First-principles data

## F-terminated amorphous Al2O3 (7.2 F nm⁻²), surface Al atom (bonded to F and 4 O, and to C of the adsorbate; 1.8 Å below the adsorbate-free surface's top heavy atom) beside intact adsorbed CO, coverage 0.90 per nm²
HSE06 ΔSCF on r2SCAN+rVV10 geometries results
remark: its lab check passed, but had no case like this; one small patch, and a learned potential made the glass; the surface is metastable, as it has a lower form; its calibration, in a metal, may not carry over
Al 2p3/2 XPS binding energy referred to the vacuum level of the surface before adsorption and calibrated to a single measured peak: 82.00 eV